Calculated properties

At the PET-OMat-S (machine-learned potential) level, Fe8CoNi (P3m1, trigonal) shows a mean atomic volume of 10.4 A^3/atom.